Relaxed structures from a DFT study of the reaction SnH2* → SnH* + H* (decomposition of an adsorbed fragment; the group's H moves to a surface Ge atom that is two bonds from its site) bridging the two atoms of one dimer (Ge and Ge) on otherwise clean Ge(001)-2×1

They can include metastable forms and reference structures, such as a clean host or a free molecule. Learned potentials proposed many of the starting structures, and made any amorphous part.

A slab (Ge112H34Sn), relaxed in r2SCAN+rVV10 with the first 64 atoms held:
147
Lattice="16.001 0 0 0 16.001 0 0 0 25" pbc="T T F"
H 2 0.829 6
H 6 0.829 6
H 10.001 0.829 6
H 14.001 0.829 6
H 2 3.171 6
H 6 3.171 6
H 10.001 3.171 6
H 14.001 3.171 6
H 2 4.829 6
H 6 4.829 6
H 10.001 4.829 6
H 14.001 4.829 6
H 2 7.171 6
H 6 7.171 6
H 10.001 7.171 6
H 14.001 7.171 6
H 2 8.83 6
H 6 8.83 6
H 10.001 8.83 6
H 14.001 8.83 6
H 2 11.172 6
H 6 11.172 6
H 10.001 11.172 6
H 14.001 11.172 6
H 2 12.83 6
H 6 12.83 6
H 10.001 12.83 6
H 14.001 12.83 6
H 2 15.172 6
H 6 15.172 6
H 10.001 15.172 6
H 14.001 15.172 6
Ge 2 2 7
Ge 6 2 7
Ge 10.001 2 7
Ge 14.001 2 7
Ge 2 6 7
Ge 6 6 7
Ge 10.001 6 7
Ge 14.001 6 7
Ge 2 10.001 7
Ge 6 10.001 7
Ge 10.001 10.001 7
Ge 14.001 10.001 7
Ge 2 14.001 7
Ge 6 14.001 7
Ge 10.001 14.001 7
Ge 14.001 14.001 7
Ge 0 2 8.414
Ge 4 2 8.414
Ge 8.001 2 8.414
Ge 12.001 2 8.414
Ge 0 6 8.414
Ge 4 6 8.414
Ge 8.001 6 8.414
Ge 12.001 6 8.414
Ge 0 10.001 8.414
Ge 4 10.001 8.414
Ge 8.001 10.001 8.414
Ge 12.001 10.001 8.414
Ge 0 14.001 8.414
Ge 4 14.001 8.414
Ge 8.001 14.001 8.414
Ge 12.001 14.001 8.414
Ge 4.063 0 9.823
Ge 7.988 0 9.825
Ge 12.062 0 9.824
Ge 15.986 0 9.826
Ge 4.014 3.999 9.823
Ge 7.94 3.998 9.823
Ge 12.014 3.996 9.818
Ge 15.942 3.999 9.82
Ge 4.067 8 9.828
Ge 7.988 8.001 9.829
Ge 12.043 8 9.829
Ge 15.986 8.001 9.827
Ge 4.014 12.001 9.823
Ge 7.94 12.003 9.822
Ge 12.015 12.004 9.817
Ge 15.941 12.002 9.82
Ge 2.032 0.001 11.144
Ge 10.033 0 11.149
Ge 1.968 4.001 11.144
Ge 9.976 3.997 11.139
Ge 2.033 8.001 11.145
Ge 1.968 12.001 11.144
Ge 9.976 12.002 11.138
Ge 10.021 8 11.172
Ge 6.029 0 11.329
Ge 14.027 0 11.332
Ge 5.97 4.002 11.326
Ge 13.972 3.992 11.317
Ge 6.033 8.001 11.34
Ge 14.017 8.001 11.321
Ge 5.97 11.999 11.326
Ge 13.971 12.009 11.318
Ge 1.997 2.001 12.534
Ge 9.992 2.002 12.533
Ge 1.998 6.001 12.534
Ge 9.96 5.981 12.531
Ge 1.998 10.002 12.536
Ge 9.96 10.02 12.532
Ge 1.997 14.001 12.532
Ge 9.992 13.997 12.529
Ge 5.993 2.002 12.785
Ge 13.997 2.002 12.792
Ge 6.004 5.991 12.799
Ge 14.016 5.993 12.772
Ge 6.004 10.011 12.797
Ge 14.015 10.008 12.771
Ge 5.994 14 12.787
Ge 13.997 14 12.794
Ge 3.91 1.873 14.129
Ge 11.906 1.855 14.129
Ge 0.084 2.128 14.129
Ge 8.077 2.126 14.126
Ge 0.086 5.867 14.131
Ge 8.097 5.864 14.121
Ge 11.909 6.007 14.076
Ge 3.913 6.132 14.128
Ge 3.914 9.871 14.127
Ge 11.909 9.996 14.077
Ge 0.086 10.13 14.131
Ge 8.096 10.136 14.121
Ge 0.085 13.869 14.128
Ge 8.079 13.874 14.124
Ge 3.909 14.131 14.128
Ge 11.905 14.148 14.127
Ge 8.985 0 14.909
Ge 10.955 3.941 14.947
Ge 3.011 4.004 14.915
Ge 0.984 7.999 14.917
Ge 3.011 11.999 14.914
Ge 10.954 12.063 14.948
Ge 0.984 15.999 14.914
Ge 8.665 8 15.188
Ge 11.22 8.002 15.315
Ge 3.373 0.001 15.741
Ge 11.373 0.001 15.746
Ge 0.619 3.996 15.745
Ge 8.568 3.996 15.749
Ge 3.376 8.002 15.743
Ge 0.62 12.001 15.745
Ge 8.567 12.005 15.749
Sn 9.821 7.998 17.547
H 9.949 6.59 18.515
H 9.944 9.406 18.516

A slab (Ge112H34Sn), relaxed in r2SCAN+rVV10 with the first 64 atoms held:
147
Lattice="16.001 0 0 0 16.001 0 0 0 25" pbc="T T F"
H 2 0.829 6
H 6 0.829 6
H 10.001 0.829 6
H 14.001 0.829 6
H 2 3.171 6
H 6 3.171 6
H 10.001 3.171 6
H 14.001 3.171 6
H 2 4.829 6
H 6 4.829 6
H 10.001 4.829 6
H 14.001 4.829 6
H 2 7.171 6
H 6 7.171 6
H 10.001 7.171 6
H 14.001 7.171 6
H 2 8.83 6
H 6 8.83 6
H 10.001 8.83 6
H 14.001 8.83 6
H 2 11.172 6
H 6 11.172 6
H 10.001 11.172 6
H 14.001 11.172 6
H 2 12.83 6
H 6 12.83 6
H 10.001 12.83 6
H 14.001 12.83 6
H 2 15.172 6
H 6 15.172 6
H 10.001 15.172 6
H 14.001 15.172 6
Ge 2 2 7
Ge 6 2 7
Ge 10.001 2 7
Ge 14.001 2 7
Ge 2 6 7
Ge 6 6 7
Ge 10.001 6 7
Ge 14.001 6 7
Ge 2 10.001 7
Ge 6 10.001 7
Ge 10.001 10.001 7
Ge 14.001 10.001 7
Ge 2 14.001 7
Ge 6 14.001 7
Ge 10.001 14.001 7
Ge 14.001 14.001 7
Ge 0 2 8.414
Ge 4 2 8.414
Ge 8.001 2 8.414
Ge 12.001 2 8.414
Ge 0 6 8.414
Ge 4 6 8.414
Ge 8.001 6 8.414
Ge 12.001 6 8.414
Ge 0 10.001 8.414
Ge 4 10.001 8.414
Ge 8.001 10.001 8.414
Ge 12.001 10.001 8.414
Ge 0 14.001 8.414
Ge 4 14.001 8.414
Ge 8.001 14.001 8.414
Ge 12.001 14.001 8.414
Ge 4.015 0 9.826
Ge 7.939 0 9.824
Ge 12.013 -0.001 9.825
Ge 15.938 0 9.823
Ge 4.059 3.999 9.82
Ge 7.986 3.997 9.817
Ge 12.061 3.998 9.822
Ge 15.987 4 9.823
Ge 4.015 8 9.826
Ge 7.958 8.001 9.829
Ge 12.013 8 9.829
Ge 15.934 8.001 9.828
Ge 4.059 12.002 9.82
Ge 7.987 12.005 9.818
Ge 12.061 12.003 9.823
Ge 15.987 12.002 9.823
Ge 1.968 0.001 11.144
Ge 9.968 -0.001 11.149
Ge 2.031 4.002 11.144
Ge 10.025 3.998 11.138
Ge 1.968 8.001 11.146
Ge 2.031 12.003 11.144
Ge 10.025 12.004 11.14
Ge 9.979 8 11.172
Ge 5.974 -0.001 11.332
Ge 13.972 0 11.328
Ge 6.029 3.991 11.318
Ge 14.03 4.002 11.326
Ge 5.983 8 11.321
Ge 13.968 8 11.34
Ge 6.029 12.009 11.318
Ge 14.03 11.998 11.326
Ge 2.002 2.002 12.532
Ge 10.008 2.003 12.529
Ge 2.001 6.001 12.537
Ge 10.04 5.98 12.532
Ge 2.002 10.003 12.533
Ge 10.04 10.019 12.531
Ge 2.002 14.003 12.535
Ge 10.008 13.999 12.534
Ge 6.003 2 12.794
Ge 14.007 2.001 12.787
Ge 5.985 5.992 12.771
Ge 13.996 5.99 12.798
Ge 5.984 10.007 12.771
Ge 13.997 10.01 12.799
Ge 6.003 13.999 12.792
Ge 14.006 13.999 12.786
Ge 0.09 1.87 14.128
Ge 8.096 1.853 14.127
Ge 3.913 2.128 14.127
Ge 11.921 2.126 14.124
Ge 3.914 5.867 14.132
Ge 11.905 5.865 14.121
Ge 8.09 6.005 14.078
Ge 0.085 6.127 14.129
Ge 0.087 9.869 14.127
Ge 8.09 9.997 14.076
Ge 3.911 10.13 14.13
Ge 11.904 10.136 14.121
Ge 3.917 13.869 14.13
Ge 11.923 13.875 14.128
Ge 0.089 14.127 14.129
Ge 8.093 14.147 14.13
Ge 11.015 0 14.91
Ge 9.047 3.939 14.946
Ge 0.987 4 14.917
Ge 3.016 7.998 14.916
Ge 0.988 11.997 14.916
Ge 3.015 15.998 14.914
Ge 9.046 12.061 14.95
Ge 11.335 8.001 15.188
Ge 8.78 8.001 15.313
Ge 8.627 0.001 15.747
Ge 3.38 3.995 15.745
Ge 11.434 3.996 15.749
Ge 0.625 7.998 15.741
Ge 3.38 12.001 15.746
Ge 11.433 12.005 15.749
Ge 0.625 15.999 15.741
Sn 10.175 8.005 17.547
H 10.055 6.594 18.512
H 10.055 9.41 18.519

A slab (Ge112H34Sn), relaxed in r2SCAN+rVV10 with the first 64 atoms held:
147
Lattice="16.001 0 0 0 16.001 0 0 0 25" pbc="T T F"
H 2 0.829 6
H 6 0.829 6
H 10.001 0.829 6
H 14.001 0.829 6
H 2 3.171 6
H 6 3.171 6
H 10.001 3.171 6
H 14.001 3.171 6
H 2 4.829 6
H 6 4.829 6
H 10.001 4.829 6
H 14.001 4.829 6
H 2 7.171 6
H 6 7.171 6
H 10.001 7.171 6
H 14.001 7.171 6
H 2 8.83 6
H 6 8.83 6
H 10.001 8.83 6
H 14.001 8.83 6
H 2 11.172 6
H 6 11.172 6
H 10.001 11.172 6
H 14.001 11.172 6
H 2 12.83 6
H 6 12.83 6
H 10.001 12.83 6
H 14.001 12.83 6
H 2 15.172 6
H 6 15.172 6
H 10.001 15.172 6
H 14.001 15.172 6
Ge 2 2 7
Ge 6 2 7
Ge 10.001 2 7
Ge 14.001 2 7
Ge 2 6 7
Ge 6 6 7
Ge 10.001 6 7
Ge 14.001 6 7
Ge 2 10.001 7
Ge 6 10.001 7
Ge 10.001 10.001 7
Ge 14.001 10.001 7
Ge 2 14.001 7
Ge 6 14.001 7
Ge 10.001 14.001 7
Ge 14.001 14.001 7
Ge 0 2 8.414
Ge 4 2 8.414
Ge 8.001 2 8.414
Ge 12.001 2 8.414
Ge 0 6 8.414
Ge 4 6 8.414
Ge 8.001 6 8.414
Ge 12.001 6 8.414
Ge 0 10.001 8.414
Ge 4 10.001 8.414
Ge 8.001 10.001 8.414
Ge 12.001 10.001 8.414
Ge 0 14.001 8.414
Ge 4 14.001 8.414
Ge 8.001 14.001 8.414
Ge 12.001 14.001 8.414
Ge 4.019 0.001 9.829
Ge 7.942 0.001 9.83
Ge 15.936 0.002 9.823
Ge 4.059 3.996 9.817
Ge 7.989 4.004 9.834
Ge 12.053 4.004 9.832
Ge 15.99 3.997 9.82
Ge 4.012 8 9.819
Ge 7.947 8.001 9.825
Ge 12.023 8.002 9.821
Ge 15.942 8.002 9.819
Ge 4.052 12.005 9.813
Ge 7.985 11.994 9.831
Ge 12.053 11.994 9.834
Ge 15.989 12.005 9.816
Ge 12.014 15.999 9.826
Ge 1.967 0.003 11.142
Ge 9.975 0.002 11.15
Ge 2.032 3.999 11.142
Ge 1.969 7.999 11.142
Ge 9.986 7.983 11.146
Ge 2.028 12.006 11.142
Ge 10.029 3.974 11.176
Ge 10.022 11.997 11.179
Ge 5.976 0.013 11.339
Ge 13.97 0.012 11.329
Ge 6.018 3.978 11.318
Ge 14.034 3.99 11.315
Ge 5.973 7.994 11.314
Ge 13.978 8.004 11.322
Ge 6.013 12.023 11.309
Ge 14.036 12.022 11.315
Ge 1.996 2.001 12.536
Ge 1.994 6 12.532
Ge 9.989 6.015 12.546
Ge 1.999 10.003 12.524
Ge 1.998 14.004 12.533
Ge 9.967 1.978 12.561
Ge 10.022 9.949 12.564
Ge 10 14.003 12.55
Ge 5.954 10.016 12.736
Ge 6.024 2.002 12.819
Ge 13.975 2.006 12.798
Ge 5.974 5.986 12.754
Ge 14 5.989 12.758
Ge 14.025 10.024 12.757
Ge 5.998 14.007 12.791
Ge 13.999 14.015 12.785
Ge 0.073 1.873 14.121
Ge 3.916 2.135 14.124
Ge 11.892 2.165 14.147
Ge 3.91 5.863 14.124
Ge 8.058 5.919 14.061
Ge 11.923 5.857 14.085
Ge 0.073 6.125 14.114
Ge 0.09 9.88 14.114
Ge 8.022 9.99 14.073
Ge 3.903 10.136 14.123
Ge 11.96 10.143 14.105
Ge 3.91 13.88 14.127
Ge 11.917 13.907 14.13
Ge 0.082 14.138 14.125
Ge 8.076 14.167 14.143
Ge 8.117 1.94 14.152
Ge 3.01 0.011 14.913
Ge 10.995 0.033 14.907
Ge 0.976 3.999 14.909
Ge 3.013 7.997 14.899
Ge 0.984 12.01 14.908
Ge 9.026 12.059 14.921
Ge 11.482 7.99 15.136
Ge 8.563 7.953 15.303
Ge 8.805 3.974 15.352
Ge 0.618 0.007 15.738
Ge 8.614 0.037 15.736
Ge 3.368 3.999 15.741
Ge 11.35 4.044 15.74
Ge 0.616 8 15.723
Ge 3.375 12.008 15.74
Ge 11.406 12.009 15.716
H 8.105 4.039 16.726
Sn 10.105 8.071 17.424
H 10.014 9.844 17.376

A slab (Ge112H34Sn), relaxed in r2SCAN+rVV10 with the first 64 atoms held:
147
Lattice="16.001 0 0 0 16.001 0 0 0 25" pbc="T T F"
H 2 0.829 6
H 6 0.829 6
H 10.001 0.829 6
H 14.001 0.829 6
H 2 3.171 6
H 6 3.171 6
H 10.001 3.171 6
H 14.001 3.171 6
H 2 4.829 6
H 6 4.829 6
H 10.001 4.829 6
H 14.001 4.829 6
H 2 7.171 6
H 6 7.171 6
H 10.001 7.171 6
H 14.001 7.171 6
H 2 8.83 6
H 6 8.83 6
H 10.001 8.83 6
H 14.001 8.83 6
H 2 11.172 6
H 6 11.172 6
H 10.001 11.172 6
H 14.001 11.172 6
H 2 12.83 6
H 6 12.83 6
H 10.001 12.83 6
H 14.001 12.83 6
H 2 15.172 6
H 6 15.172 6
H 10.001 15.172 6
H 14.001 15.172 6
Ge 2 2 7
Ge 6 2 7
Ge 10.001 2 7
Ge 14.001 2 7
Ge 2 6 7
Ge 6 6 7
Ge 10.001 6 7
Ge 14.001 6 7
Ge 2 10.001 7
Ge 6 10.001 7
Ge 10.001 10.001 7
Ge 14.001 10.001 7
Ge 2 14.001 7
Ge 6 14.001 7
Ge 10.001 14.001 7
Ge 14.001 14.001 7
Ge 0 2 8.414
Ge 4 2 8.414
Ge 8.001 2 8.414
Ge 12.001 2 8.414
Ge 0 6 8.414
Ge 4 6 8.414
Ge 8.001 6 8.414
Ge 12.001 6 8.414
Ge 0 10.001 8.414
Ge 4 10.001 8.414
Ge 8.001 10.001 8.414
Ge 12.001 10.001 8.414
Ge 0 14.001 8.414
Ge 4 14.001 8.414
Ge 8.001 14.001 8.414
Ge 12.001 14.001 8.414
Ge 4.019 -0.001 9.829
Ge 7.942 0 9.83
Ge 12.014 0.002 9.826
Ge 4.053 3.996 9.813
Ge 7.985 4.008 9.831
Ge 12.053 4.007 9.834
Ge 15.99 3.997 9.816
Ge 4.011 8.001 9.819
Ge 7.947 8.001 9.825
Ge 12.023 7.998 9.821
Ge 15.942 8 9.819
Ge 4.059 12.005 9.817
Ge 7.99 11.998 9.834
Ge 12.054 11.996 9.832
Ge 15.99 12.004 9.82
Ge 15.936 15.999 9.823
Ge 2.029 3.997 11.141
Ge 1.969 8.002 11.143
Ge 9.985 8.015 11.147
Ge 2.032 12.005 11.142
Ge 1.967 15.998 11.142
Ge 10.023 4.004 11.178
Ge 10.029 12.026 11.177
Ge 9.976 15.999 11.15
Ge 6.014 3.978 11.31
Ge 14.036 3.979 11.315
Ge 5.972 8.007 11.314
Ge 13.978 7.997 11.322
Ge 6.017 12.023 11.317
Ge 14.034 12.011 11.315
Ge 5.976 15.989 11.339
Ge 13.969 15.989 11.329
Ge 1.998 1.998 12.53
Ge 10.001 1.999 12.548
Ge 1.997 5.999 12.526
Ge 1.995 10.003 12.53
Ge 9.993 9.984 12.546
Ge 1.997 14.002 12.538
Ge 10.017 6.049 12.566
Ge 9.969 14.023 12.562
Ge 5.954 5.986 12.736
Ge 5.998 1.994 12.793
Ge 13.998 1.987 12.786
Ge 14.022 5.976 12.756
Ge 5.974 10.016 12.754
Ge 14.003 10.012 12.758
Ge 6.025 14 12.817
Ge 13.976 13.995 12.798
Ge 8.078 1.834 14.142
Ge 0.084 1.861 14.123
Ge 3.908 2.121 14.124
Ge 11.915 2.1 14.129
Ge 3.903 5.865 14.124
Ge 11.957 5.862 14.105
Ge 8.019 6.008 14.079
Ge 0.087 6.12 14.116
Ge 0.076 9.874 14.113
Ge 3.909 10.137 14.124
Ge 8.06 10.078 14.058
Ge 11.926 10.148 14.086
Ge 11.894 13.842 14.148
Ge 3.919 13.865 14.125
Ge 0.072 14.126 14.122
Ge 8.117 14.06 14.151
Ge 9.026 3.941 14.925
Ge 0.984 3.99 14.908
Ge 3.013 8.003 14.9
Ge 0.977 12 14.909
Ge 3.01 15.989 14.912
Ge 10.995 15.973 14.907
Ge 11.483 8.014 15.136
Ge 8.565 8.047 15.305
Ge 8.804 12.025 15.349
Ge 3.375 3.992 15.739
Ge 11.407 3.996 15.72
Ge 0.615 7.999 15.723
Ge 3.37 12.002 15.742
Ge 11.349 11.961 15.738
Ge 0.618 15.993 15.737
Ge 8.613 15.963 15.735
H 8.105 11.956 16.724
H 10.02 6.163 17.382
Sn 10.107 7.936 17.426

A slab (Ge112H34Sn), relaxed in r2SCAN+rVV10 with the first 64 atoms held:
147
Lattice="16.001 0 0 0 16.001 0 0 0 25" pbc="T T F"
H 2 0.829 6
H 6 0.829 6
H 10.001 0.829 6
H 14.001 0.829 6
H 2 3.171 6
H 6 3.171 6
H 10.001 3.171 6
H 14.001 3.171 6
H 2 4.829 6
H 6 4.829 6
H 10.001 4.829 6
H 14.001 4.829 6
H 2 7.171 6
H 6 7.171 6
H 10.001 7.171 6
H 14.001 7.171 6
H 2 8.83 6
H 6 8.83 6
H 10.001 8.83 6
H 14.001 8.83 6
H 2 11.172 6
H 6 11.172 6
H 10.001 11.172 6
H 14.001 11.172 6
H 2 12.83 6
H 6 12.83 6
H 10.001 12.83 6
H 14.001 12.83 6
H 2 15.172 6
H 6 15.172 6
H 10.001 15.172 6
H 14.001 15.172 6
Ge 2 2 7
Ge 6 2 7
Ge 10.001 2 7
Ge 14.001 2 7
Ge 2 6 7
Ge 6 6 7
Ge 10.001 6 7
Ge 14.001 6 7
Ge 2 10.001 7
Ge 6 10.001 7
Ge 10.001 10.001 7
Ge 14.001 10.001 7
Ge 2 14.001 7
Ge 6 14.001 7
Ge 10.001 14.001 7
Ge 14.001 14.001 7
Ge 0 2 8.414
Ge 4 2 8.414
Ge 8.001 2 8.414
Ge 12.001 2 8.414
Ge 0 6 8.414
Ge 4 6 8.414
Ge 8.001 6 8.414
Ge 12.001 6 8.414
Ge 0 10.001 8.414
Ge 4 10.001 8.414
Ge 8.001 10.001 8.414
Ge 12.001 10.001 8.414
Ge 0 14.001 8.414
Ge 4 14.001 8.414
Ge 8.001 14.001 8.414
Ge 12.001 14.001 8.414
Ge 4.025 0.002 9.832
Ge 7.941 0 9.831
Ge 15.943 -0.001 9.819
Ge 4.06 3.995 9.816
Ge 7.98 4.004 9.832
Ge 12.048 4.007 9.833
Ge 15.993 3.997 9.82
Ge 4.014 7.999 9.82
Ge 7.948 8 9.825
Ge 12.023 8.003 9.822
Ge 15.943 8.002 9.817
Ge 4.049 12.006 9.811
Ge 7.986 11.995 9.831
Ge 12.054 11.994 9.835
Ge 15.986 12.004 9.82
Ge 12.012 15.999 9.827
Ge 1.972 0.002 11.141
Ge 2.035 3.998 11.143
Ge 1.97 7.999 11.141
Ge 9.983 7.993 11.15
Ge 2.026 12.005 11.142
Ge 9.972 0.007 11.153
Ge 10.017 3.985 11.172
Ge 10.024 12.002 11.177
Ge 5.982 0.02 11.349
Ge 6.014 3.975 11.322
Ge 14.032 3.989 11.31
Ge 5.975 7.99 11.315
Ge 13.981 8.006 11.322
Ge 6.01 12.027 11.304
Ge 14.032 12.012 11.324
Ge 13.976 15.999 11.319
Ge 2.006 1.999 12.537
Ge 2.002 6 12.532
Ge 10.009 6.024 12.55
Ge 1.995 10.002 12.525
Ge 1.999 14.003 12.532
Ge 9.956 1.993 12.552
Ge 10.022 9.96 12.565
Ge 9.998 14.007 12.555
Ge 5.947 10.019 12.726
Ge 6.055 2.005 12.837
Ge 14.007 1.995 12.774
Ge 5.993 5.983 12.755
Ge 14.026 5.987 12.753
Ge 14.013 10.015 12.774
Ge 5.996 14.007 12.79
Ge 14 14.009 12.789
Ge 0.085 1.867 14.125
Ge 11.912 2.049 14.092
Ge 3.931 2.134 14.121
Ge 8.068 5.834 14.077
Ge 3.923 5.862 14.118
Ge 11.947 5.922 14.069
Ge 0.088 6.122 14.12
Ge 0.088 9.873 14.118
Ge 8.009 10.003 14.066
Ge 3.902 10.137 14.119
Ge 11.941 10.099 14.12
Ge 3.91 13.88 14.126
Ge 11.92 13.869 14.14
Ge 0.085 14.133 14.125
Ge 8.074 14.159 14.147
Ge 8.146 2.03 14.192
Ge 3.017 0.013 14.912
Ge 0.988 3.994 14.911
Ge 3.024 7.994 14.897
Ge 0.984 12.003 14.908
Ge 9.026 12.053 14.931
Ge 10.96 15.972 14.928
Ge 8.548 7.927 15.211
Ge 11.482 7.989 15.254
Ge 11.129 4.001 15.367
Ge 0.624 0 15.74
Ge 8.585 0.054 15.718
Ge 3.381 3.998 15.737
Ge 8.589 3.998 15.701
Ge 0.628 7.998 15.728
Ge 3.376 12.007 15.738
Ge 11.406 11.975 15.728
H 11.876 4.009 16.718
Sn 9.982 8.038 17.433
H 9.963 9.814 17.389

A slab (Ge112H36Sn), relaxed in r2SCAN+rVV10 with the first 64 atoms held:
149
Lattice="16.001 0 0 0 16.001 0 0 0 25" pbc="T T F"
H 2 0.829 6
H 6 0.829 6
H 10.001 0.829 6
H 14.001 0.829 6
H 2 3.171 6
H 6 3.171 6
H 10.001 3.171 6
H 14.001 3.171 6
H 2 4.829 6
H 6 4.829 6
H 10.001 4.829 6
H 14.001 4.829 6
H 2 7.171 6
H 6 7.171 6
H 10.001 7.171 6
H 14.001 7.171 6
H 2 8.83 6
H 6 8.83 6
H 10.001 8.83 6
H 14.001 8.83 6
H 2 11.172 6
H 6 11.172 6
H 10.001 11.172 6
H 14.001 11.172 6
H 2 12.83 6
H 6 12.83 6
H 10.001 12.83 6
H 14.001 12.83 6
H 2 15.172 6
H 6 15.172 6
H 10.001 15.172 6
H 14.001 15.172 6
Ge 2 2 7
Ge 6 2 7
Ge 10.001 2 7
Ge 14.001 2 7
Ge 2 6 7
Ge 6 6 7
Ge 10.001 6 7
Ge 14.001 6 7
Ge 2 10.001 7
Ge 6 10.001 7
Ge 10.001 10.001 7
Ge 14.001 10.001 7
Ge 2 14.001 7
Ge 6 14.001 7
Ge 10.001 14.001 7
Ge 14.001 14.001 7
Ge 0 2 8.414
Ge 4 2 8.414
Ge 8.001 2 8.414
Ge 12.001 2 8.414
Ge 0 6 8.414
Ge 4 6 8.414
Ge 8.001 6 8.414
Ge 12.001 6 8.414
Ge 0 10.001 8.414
Ge 4 10.001 8.414
Ge 8.001 10.001 8.414
Ge 12.001 10.001 8.414
Ge 0 14.001 8.414
Ge 4 14.001 8.414
Ge 8.001 14.001 8.414
Ge 12.001 14.001 8.414
Ge 4.021 -0.001 9.828
Ge 7.943 0.002 9.825
Ge 12.016 0.003 9.82
Ge 15.943 0.001 9.821
Ge 4.057 3.998 9.819
Ge 7.987 3.996 9.819
Ge 12.058 3.998 9.824
Ge 15.983 4 9.825
Ge 4.018 8 9.828
Ge 7.96 8 9.829
Ge 12.014 7.998 9.826
Ge 15.938 8 9.825
Ge 4.059 12.003 9.821
Ge 7.981 12.004 9.817
Ge 12.048 12.002 9.821
Ge 15.987 12.002 9.824
Ge 1.972 -0.001 11.144
Ge 2.029 4 11.144
Ge 10.025 3.998 11.146
Ge 1.97 8 11.145
Ge 2.031 12.003 11.146
Ge 10.016 12.003 11.14
Ge 9.978 15.998 11.145
Ge 9.985 8 11.169
Ge 13.974 0.008 11.321
Ge 6.027 3.989 11.317
Ge 14.025 4.004 11.331
Ge 5.987 8.005 11.325
Ge 13.971 7.995 11.332
Ge 6.025 12.012 11.323
Ge 14.021 12 11.316
Ge 5.979 15.994 11.337
Ge 2.001 1.999 12.531
Ge 10 1.997 12.536
Ge 1.999 5.999 12.535
Ge 10.033 5.985 12.535
Ge 2.001 10.001 12.534
Ge 10.001 10.01 12.519
Ge 2.002 14.003 12.537
Ge 9.965 14.005 12.512
Ge 5.999 1.999 12.792
Ge 14.004 2.001 12.791
Ge 5.981 5.991 12.766
Ge 13.991 5.994 12.803
Ge 5.994 10.009 12.78
Ge 14.01 10.009 12.781
Ge 6.02 14 12.806
Ge 14.016 14.004 12.769
Ge 8.086 1.847 14.136
Ge 0.09 1.872 14.128
Ge 3.911 2.129 14.128
Ge 11.918 2.145 14.135
Ge 3.912 5.87 14.129
Ge 11.895 5.872 14.126
Ge 8.081 5.995 14.08
Ge 0.083 6.13 14.128
Ge 0.087 9.871 14.13
Ge 8.108 10.033 14.065
Ge 11.897 10.032 14.065
Ge 3.915 10.135 14.129
Ge 3.921 13.872 14.127
Ge 11.904 13.986 14.062
Ge 0.087 14.132 14.132
Ge 8.127 14.097 14.122
Ge 10.955 0.053 14.935
Ge 0.988 4.003 14.915
Ge 3.018 8.004 14.915
Ge 0.987 12 14.915
Ge 3.016 15.998 14.916
Ge 9.041 3.934 14.952
Ge 11.304 7.975 15.239
Ge 8.748 8.012 15.288
Ge 8.718 12.04 15.323
Ge 11.212 12.011 15.338
Ge 0.624 0.003 15.744
Ge 3.378 3.999 15.743
Ge 0.624 7.998 15.742
Ge 3.377 12.005 15.742
Ge 8.575 15.974 15.744
Ge 11.428 4.009 15.754
H 8.22 11.998 16.779
H 11.776 12.033 16.769
Sn 10.069 8.039 17.556
H 10.029 9.486 18.474
H 10.019 6.665 18.577
